Computed values

We ran DFT (r2SCAN) on CaAu4In2 (Fmmm) and found that its calculated bandgap energy is 0.00 eV.